DFT results

bare buckled-dimer Ge(100), p(2×2) cell, following HCl adsorption to 6.3 × 10¹⁴ molecules cm⁻², removal of one surface atom as GeCl4(g), cell area 1.28 nm² by r2SCAN+rVV10 (remark: not checked against measurements; a rebuilt layer, which a real surface needn't reach; an upper bound) -> ΔE_rem (minimum over sites found, any ligands supplied by the surface) 2.44 eV
surface obtained by adsorbing 3.4 HBr per nm² on bare a-InGaZnO4, removal of one surface atom as H2O(g), cell area 1.16 nm² by r2SCAN+rVV10 (remark: not checked against measurements; a rebuilt layer, which a real surface needn't reach; an upper bound; one patch of a glass that a learned potential made) -> ΔE_rem (minimum over sites found, any ligands supplied by the surface) 2.03 eV
H-terminated Si(111) (one H per top Si atom) with 5.2 HCl per nm² adsorbed, removal of one surface atom as SiCl2(g), cell area 1.15 nm² by rev-vdW-DF2//r2SCAN+rVV10 (remark: not checked against measurements; a rebuilt layer, which a real surface needn't reach; an upper bound) -> ΔE_rem (minimum over sites found, any ligands supplied by the surface) 1.68 eV
Ru(0001) surface carrying 11.9 adsorbed bromine atoms per nm², with no termination before adsorption, removal of one surface atom as RuBr2(g), cell area 0.76 nm² by RPBE//r2SCAN+rVV10 (remark: not checked against measurements; a rebuilt layer, which a real surface needn't reach; an upper bound) -> ΔE_rem (minimum over sites found, any ligands supplied by the surface) 1.52 eV
Mo(100) surface carrying 15.2 adsorbed sulfur atoms per nm², with no termination before adsorption, removal of one surface atom as Mo(g), cell area 0.79 nm² by rev-vdW-DF2//r2SCAN+rVV10 (remark: not checked against measurements; a rebuilt layer, which a real surface needn't reach; an upper bound; r2SCAN+rVV10's magnetism here may be an artefact) -> ΔE_rem (minimum over sites found, any ligands supplied by the surface) 7.84 eV
Al(111) surface carrying 10.9 adsorbed bromine atoms per nm², with no termination before adsorption, removal of one surface atom as AlBr(g), cell area 0.83 nm² by RPBE//r2SCAN+rVV10 (remark: not checked against measurements; a rebuilt layer, which a real surface needn't reach; an upper bound) -> ΔE_rem (minimum over sites found, any ligands supplied by the surface) 1.28 eV
(2×1)-reconstructed Si0.5Ge0.5(100) surface with every dimer atom capped by a single H, after adsorbing 0.8 × 10¹⁴ O atoms/cm², removal of one surface atom as SiO(g), cell area 1.23 nm² by r2SCAN+rVV10 (remark: not checked against measurements; a rebuilt layer, which a real surface needn't reach; an upper bound; one random arrangement of the alloy) -> ΔE_rem (minimum over sites found, any ligands supplied by the surface) 4.85 eV
initially bare RuAl(110), after adsorbing 8.0 F per nm², removal of one surface atom as AlF3(g), 1.00 nm² cell by rev-vdW-DF2//r2SCAN+rVV10 (remark: not checked against measurements; a rebuilt layer, which a real surface needn't reach; an upper bound; r2SCAN+rVV10's magnetism here may be an artefact) -> ΔE_rem (minimum over sites found, any ligands supplied by the surface) 3.76 eV
initially bare MgO(100), after replacing 5.7 O per nm² by 2 Cl each, removal of one surface atom as MgCl2(g), 1.41 nm² cell by r2SCAN+rVV10 (remark: not checked against measurements; a rebuilt layer, which a real surface needn't reach; an upper bound) -> ΔE_rem (minimum over sites found, any ligands supplied by the surface) 3.28 eV
Cu(111) surface carrying 13.7 adsorbed iodine atoms per nm², with no termination before adsorption, removal of one surface atom as CuI(g), cell area 0.66 nm² by r2SCAN+rVV10 (remark: not checked against measurements; a rebuilt layer, which a real surface needn't reach; an upper bound; r2SCAN+rVV10's magnetism here may be an artefact) -> ΔE_rem (minimum over sites found, any ligands supplied by the surface) 3.50 eV
rearranged form of fluorinated rutile TiO2(110), with terminal F and bridging F, after adsorbing 7.0 HF per nm², removal of one surface atom as H2O(g), 1.15 nm² cell by r2SCAN+rVV10 (remark: not checked against measurements; a rebuilt layer, which a real surface needn't reach; an upper bound; sensitive to the slab's thickness) -> ΔE_rem (minimum over sites found, any ligands supplied by the surface) 1.34 eV
initially bare a-Al2O3 after replacement of 2.7 O/nm² with F (2 F per O replaced), removal of one surface atom as AlF3(g), cell area 1.11 nm² by rev-vdW-DF2//r2SCAN+rVV10 (remark: not checked against measurements; a rebuilt layer, which a real surface needn't reach; an upper bound; one patch of a glass that a learned potential made; the slab may be too thin) -> ΔE_rem (minimum over sites found, any ligands supplied by the surface) 4.65 eV
bare TiN(100) following bromine adsorption, 5.6 × 10¹⁴ cm⁻² Br added, removal of one surface atom as TiBr4(g), cell area 0.71 nm² by r2SCAN+rVV10 (remark: not checked against measurements; an upper bound) -> ΔE_rem (minimum over sites found, any ligands supplied by the surface) 5.50 eV
initially bare NiAl(110), after adsorbing 4.3 Br per nm², removal of one surface atom as NiBr2(g), 0.92 nm² cell by RPBE//r2SCAN+rVV10 (remark: not checked against measurements; an upper bound) -> ΔE_rem (minimum over sites found, any ligands supplied by the surface) 3.21 eV
AlN(0001) with a mixed termination of 75% Al–NH2 and 25% Al–NH3, after Cl replaces 9.0 × 10¹⁴ NH2 per cm², removal of one surface atom as AlCl3(g), cell area 1.00 nm² by r2SCAN+rVV10 (remark: not checked against measurements; an upper bound; the polar slab has an unscreened field) -> ΔE_rem (minimum over sites found, any ligands supplied by the surface) 4.81 eV
Ir(100) surface carrying 0.9 adsorbed hydrogen atoms per nm², with no termination before adsorption, removal of one surface atom as Ir(g), cell area 1.18 nm² by RPBE//r2SCAN+rVV10 (remark: not checked against measurements; an upper bound) -> ΔE_rem (minimum over sites found, any ligands supplied by the surface) 7.16 eV
initially bare NiSi(010), in the setting Pnma, whose b is the shortest axis, after adsorbing 28.3 H per nm², removal of one surface atom as SiH4(g), 1.13 nm² cell by r2SCAN+rVV10 (remark: not checked against measurements; a rebuilt layer, which a real surface needn't reach; an upper bound; the starting surface has a lower form) -> ΔE_rem (minimum over sites found, any ligands supplied by the surface) 1.16 eV
restructured fluorinated (-111)-oriented monoclinic HfO2 surface with F, after exchanging 3.1 × 10¹⁴ O atoms/cm² for 2 F apiece, removal of one surface atom as HfF4(g), cell area 1.31 nm² by r2SCAN+rVV10 (remark: not checked against measurements; a rebuilt layer, which a real surface needn't reach; an upper bound) -> ΔE_rem (minimum over sites found, any ligands supplied by the surface) 2.53 eV
4H-SiC(0001), with one H on each top Si atom, after adsorbing 4.1 HCl per nm², removal of one surface atom as SiHCl2(g), 0.98 nm² cell by r2SCAN+rVV10 (remark: not checked against measurements; a rebuilt layer, which a real surface needn't reach; an upper bound; on the hexagonally stacked one of this polytype's two terraces) -> ΔE_rem (minimum over sites found, any ligands supplied by the surface) 3.82 eV
GaN(0001), with OH on three in four of the top Ga atoms and H2O on the rest, after adsorbing 3.8 HCl per nm², removal of one surface atom as GaCl3(g), 1.05 nm² cell by r2SCAN+rVV10 (remark: not checked against measurements; a rebuilt layer, which a real surface needn't reach; an upper bound; the polar slab has an unscreened field; the starting surface has a lower form) -> ΔE_rem (minimum over sites found, any ligands supplied by the surface) 4.24 eV
initially bare bixbyite In2O3(111), after adsorbing 6.8 HBr per nm², removal of one surface atom as InBr3(g), 1.78 nm² cell by HSE06//r2SCAN+rVV10 (remark: not checked against measurements; a rebuilt layer, which a real surface needn't reach; an upper bound) -> ΔE_rem (minimum over sites found, any ligands supplied by the surface) 1.14 eV
initially bare m-ZrO2(-111) after substitution of 5.3 O/nm² by 2 Br per O removed, removal of one surface atom as ZrBr4(g), cell area 1.33 nm² by HSE06//r2SCAN+rVV10 (remark: not checked against measurements; a rebuilt layer, which a real surface needn't reach; an upper bound) -> ΔE_rem (minimum over sites found, any ligands supplied by the surface) 2.05 eV
initially bare GaAs(110), after adsorbing 3.0 Cl per nm², removal of one surface atom as GaCl3(g), 1.35 nm² cell by rev-vdW-DF2//r2SCAN+rVV10 (remark: not checked against measurements; a rebuilt layer, which a real surface needn't reach; an upper bound) -> ΔE_rem (minimum over sites found, any ligands supplied by the surface) 3.72 eV
rearranged form of fluorinated wurtzite ZnO(10-10), with F, after replacing 3.0 O per nm² by 2 F each, removal of one surface atom as ZnF2(g), 1.34 nm² cell by rev-vdW-DF2//r2SCAN+rVV10 (remark: not checked against measurements; a rebuilt layer, which a real surface needn't reach; an upper bound) -> ΔE_rem (minimum over sites found, any ligands supplied by the surface) 2.59 eV
initially bare InP(110), after adsorbing 0.7 HCl per nm², removal of one surface atom as InCl(g), 1.47 nm² cell by RPBE//r2SCAN+rVV10 (remark: not checked against measurements; an upper bound) -> ΔE_rem (minimum over sites found, any ligands supplied by the surface) 1.57 eV
adsorbate-free W(110), removal of one surface atom as W(g), cell area 0.85 nm² by RPBE//r2SCAN+rVV10 (remark: not checked against measurements; an upper bound) -> ΔE_rem (minimum over sites found, any ligands supplied by the surface) 9.50 eV
initially bare β-Si3N4(10-10), after replacing 2.3 N per nm² by 3 F each, removal of one surface atom as SiF4(g), 1.32 nm² cell by RPBE//r2SCAN+rVV10 (remark: not checked against measurements; a rebuilt layer, which a real surface needn't reach; an upper bound) -> ΔE_rem (minimum over sites found, any ligands supplied by the surface) 7.74 eV
monolayer MoS2, after replacing 5.7 S per nm² by F, removal of one surface atom as MoF6(g), 1.40 nm² cell by rev-vdW-DF2//r2SCAN+rVV10 (remark: not checked against measurements; a rebuilt layer, which a real surface needn't reach; an upper bound; its electronic state is in doubt) -> ΔE_rem (minimum over sites found, any ligands supplied by the surface) 12.30 eV
α-cristobalite SiO2(101) precovered with 4.9 F/nm², with 3.7 O/nm² each then replaced by 2 F, removal of one surface atom as SiF4(g), cell area 1.63 nm² by rev-vdW-DF2//r2SCAN+rVV10 (remark: not checked against measurements; an upper bound) -> ΔE_rem (minimum over sites found, any ligands supplied by the surface) 1.71 eV
initially bare Pt(111), after adsorbing 5.0 H per nm², removal of one surface atom as PtH(g), 0.80 nm² cell by r2SCAN+rVV10 (remark: not checked against measurements; an upper bound; r2SCAN+rVV10's magnetism here may be an artefact) -> ΔE_rem (minimum over sites found, any ligands supplied by the surface) 6.47 eV